Calculated properties

crystal & case & theory & remark & result \\
\hline
amorphous InGaZnO₄ (a-InGaZnO₄) & In atom (bonded to 4 O and 1 H; to 5 O without the defect; 1.89 Å from the defect) at interstitial H (charge -1; as H on metal; nearest metals Zn at 1.7 Å, In at 1.9 Å, Zn at 2.7 Å, In at 2.9 Å and Ga at 3.3 Å) & HSE06 on r²SCAN geometries & such values missed their lab check, which had only other elements; a learned potential made the glass; usually not the lowest form at this charge; includes a lasting rearrangement of the glass & quadrupole coupling constant C_Q of ¹¹⁵In 256 MHz \\
amorphous indium gallium zinc oxide with an atomic ratio of In:Ga:Zn = 5:1:3 & In atom (bonded to 5 O and 1 H; to 5 O without the defect; 2.30 Å from the defect) at an O vacancy holding two H (charge +2; as one H on metal and a hydroxyl; the missing O was bonded to 3 In and 1 Ga; nearest metals Ga at 1.8 Å, In at 2.3 Å, In at 2.3 Å, In at 2.3 Å and In at 3.5 Å) & LAK on r²SCAN geometries & such values missed their lab check, which had only other elements; a learned potential made the glass & quadrupole coupling constant C_Q of ¹¹⁵In -278 MHz \\
amorphous indium gallium zinc oxide with an atomic ratio of In:Ga:Zn = 1:2:1 & In atom (bonded to 5 O and 1 H; to 6 O without the defect; 2.17 Å from the defect) at interstitial H (charge -1; as H on metal; nearest metals Zn at 1.6 Å, In at 2.2 Å, Ga at 2.2 Å, Ga at 3.3 Å and Zn at 3.6 Å) & r²SCAN & such values missed their lab check, which had only other elements; a learned potential made the glass; usually not the lowest form at this charge; includes a lasting rearrangement of the glass & quadrupole coupling constant C_Q of ¹¹⁵In 291 MHz; EFG tensor asymmetry 0.43 \\
amorphous indium gallium zinc oxide with an atomic ratio of In:Ga:Zn = 2:1:1 & In atom (bonded to 6 O; 3.88 Å from the defect) at an O vacancy holding one H (charge -1; as H on metal; the missing O was bonded to 3 In and 1 Zn; nearest metals Zn at 1.8 Å, In at 2.2 Å, In at 2.7 Å, In at 2.8 Å and In at 3.4 Å) & LAK on r²SCAN geometries & such values missed their lab check, which had only other elements; a learned potential made the glass; it may ionize in a larger cell; metals trap two of the electrons, and in HSE06 such forms are almost never as stable as charge +1 & quadrupole coupling constant C_Q of ¹¹⁵In -235 MHz \\
amorphous indium gallium zinc oxide with an atomic ratio of In:Ga:Zn = 1:1:2 & In atom (neighbours O at 2.05, 2.14, 2.19, 2.22, 2.25 and 2.36 Å; nearest metal Zn at 3.01 Å; 2.95 Å from the defect) at interstitial H (charge +1; as a hydroxyl; nearest metals Zn at 2.4 Å, Zn at 2.6 Å, Zn at 2.9 Å, In at 2.9 Å and In at 3.4 Å) & r²SCAN & such values missed their lab check, which had only other elements; a learned potential made the glass & quadrupole coupling constant C_Q of ¹¹⁵In -220 MHz; EFG tensor asymmetry 0.58 \\
amorphous In-Zn oxide (In:Zn = 5:1) & In atom (bonded to 5 O; to 6 O without the defect; 2.77 Å from the defect) at an O vacancy holding two H (charge +2; as one H on metal and a hydroxyl; the missing O was bonded to 4 In and 1 Zn; nearest metals Zn at 2.0 Å, In at 2.3 Å, In at 2.6 Å, In at 2.7 Å and In at 2.8 Å) & HSE06 on r²SCAN geometries & such values missed their lab check, which had only other elements; a learned potential made the glass & quadrupole coupling constant C_Q of ¹¹⁵In 226 MHz \\
amorphous indium gallium zinc oxide with an atomic ratio of In:Ga:Zn = 1:1:4 & In atom (bonded to 5 O at 2.10 to 2.27 Å), defect-free, quenched sample 3 & r²SCAN with semicore states & such values missed their lab check, which had only other elements; a learned potential made the glass & quadrupole coupling constant C_Q of ¹¹⁵In -120 MHz \\
amorphous indium gallium zinc oxide with an atomic ratio of In:Ga:Zn = 4:1:1 & In atom (bonded to 6 O; 3.93 Å from the defect) at an O vacancy (charge +2; the missing O was bonded to 3 In and 1 Zn; nearest metals In at 2.4 Å, In at 2.4 Å, In at 2.5 Å, Zn at 2.5 Å and Zn at 3.2 Å) & HSE06 on r²SCAN geometries & such values missed their lab check, which had only other elements; a learned potential made the glass & quadrupole coupling constant C_Q of ¹¹⁵In 190 MHz \\
amorphous indium gallium zinc oxide with an atomic ratio of In:Ga:Zn = 3:1:1 & In atom (bonded to 6 O; to 5 O without the defect; 3.85 Å from the defect) at interstitial H (charge -1; as H on metal; nearest metals Zn at 1.7 Å, In at 1.9 Å, In at 3.0 Å, In at 3.3 Å and Ga at 3.4 Å) & HSE06 on r²SCAN geometries & such values missed their lab check, which had only other elements; a learned potential made the glass; usually not the lowest form at this charge & quadrupole coupling constant C_Q of ¹¹⁵In 242 MHz \\
amorphous In-Ga oxide (In:Ga = 3:1) & In atom (bonded to 6 O at 2.03 to 2.36 Å), defect-free, quenched sample 3 & LAK on r²SCAN geometries & such values missed their lab check, which had only other elements; a learned potential made the glass & quadrupole coupling constant C_Q of ¹¹⁵In -366 MHz \\
amorphous In₂O₃ (a-In₂O₃) & In atom (bonded to 6 O; 3.40 Å from the defect) at an O vacancy holding two H (charge +2; as one H on metal and a hydroxyl; the missing O was bonded to 4 In; nearest metals In at 2.0 Å, In at 2.3 Å, In at 2.4 Å, In at 3.0 Å and In at 3.7 Å) & r²SCAN & such values missed their lab check, which had only other elements; a learned potential made the glass & quadrupole coupling constant C_Q of ¹¹⁵In -271 MHz; EFG tensor asymmetry 0.28 \\
amorphous In-Ga mixed oxide with a molar In-to-Ga ratio of 1:1 & In atom (bonded to 6 O; 3.30 Å from the defect) at an O vacancy holding two H (charge 0; as two H on metals; the missing O was bonded to 1 In and 2 Ga; nearest metals Ga at 1.8 Å, In at 2.1 Å, Ga at 2.9 Å, Ga at 3.0 Å and Ga at 3.3 Å) & LAK on r²SCAN geometries & such values missed their lab check, which had only other elements; a learned potential made the glass; includes a lasting rearrangement of the glass & quadrupole coupling constant C_Q of ¹¹⁵In 275 MHz \\
amorphous indium gallium zinc oxide with an atomic ratio of In:Ga:Zn = 5:1:6 & In atom (bonded to 6 O; 3.92 Å from the defect) at an O vacancy (charge 0; the missing O was bonded to 1 In and 3 Zn; nearest metals In at 1.5 Å, Zn at 1.5 Å, Zn at 2.4 Å, Zn at 2.9 Å and In at 3.5 Å) & HSE06 on r²SCAN geometries & such values missed their lab check, which had only other elements; a learned potential made the glass; it may ionize in a larger cell; the sign means little, as η is near 1 & quadrupole coupling constant C_Q of ¹¹⁵In -199 MHz \\
amorphous indium gallium zinc oxide with an atomic ratio of In:Ga:Zn = 3:1:2 & In atom (bonded to 5 O; 2.65 Å from the defect) at interstitial H (charge +1; as a hydroxyl; nearest metals In at 2.6 Å, In at 2.7 Å, In at 2.7 Å, Zn at 2.9 Å and Ga at 3.0 Å) & HSE06 on r²SCAN geometries & such values missed their lab check, which had only other elements; a learned potential made the glass; the structure isn't a minimum in HSE06 & quadrupole coupling constant C_Q of ¹¹⁵In 194 MHz \\
amorphous indium gallium zinc oxide with an atomic ratio of In:Ga:Zn = 2:1:2 & In atom (bonded to 5 O; 2.87 Å from the defect) at interstitial H (charge +1; as a hydroxyl; nearest metals In at 2.6 Å, Zn at 2.7 Å, In at 2.7 Å, In at 2.7 Å and In at 2.8 Å) & r²SCAN & such values missed their lab check, which had only other elements; a learned potential made the glass & quadrupole coupling constant C_Q of ¹¹⁵In 278 MHz; EFG tensor asymmetry 0.14 \\
amorphous In-Ga mixed oxide with a molar In-to-Ga ratio of 2:1 & In atom (bonded to 4 O and 1 H; to 6 O without the defect; 1.83 Å from the defect) at interstitial H (charge -1; as H on metal; nearest metals Ga at 1.8 Å, In at 1.8 Å, In at 2.9 Å, Ga at 3.0 Å and Ga at 3.3 Å) & HSE06 on r²SCAN geometries & such values missed their lab check, which had only other elements; a learned potential made the glass; usually not the lowest form at this charge & quadrupole coupling constant C_Q of ¹¹⁵In -203 MHz \\
amorphous indium gallium zinc oxide with an atomic ratio of In:Ga:Zn = 4:2:3 & In atom (bonded to 5 O; 3.33 Å from the defect) at an O vacancy holding one H (charge +1; as H on metal; the missing O was bonded to 3 In; nearest metals In at 2.0 Å, In at 2.5 Å, Zn at 2.8 Å, In at 2.9 Å and In at 3.3 Å) & r²SCAN & such values missed their lab check, which had only other elements; a learned potential made the glass & quadrupole coupling constant C_Q of ¹¹⁵In 194 MHz; EFG tensor asymmetry 0.64 \\
amorphous In-Zn mixed oxide with a molar In-to-Zn ratio of 1:1 & In atom (bonded to 5 O; 3.16 Å from the defect) at interstitial H (charge +1; as a hydroxyl; nearest metals Zn at 2.4 Å, In at 2.5 Å, Zn at 2.6 Å, In at 2.7 Å and Zn at 2.7 Å) & LAK on r²SCAN geometries & such values missed their lab check, which had only other elements; a learned potential made the glass; includes a lasting rearrangement of the glass & quadrupole coupling constant C_Q of ¹¹⁵In -313 MHz \\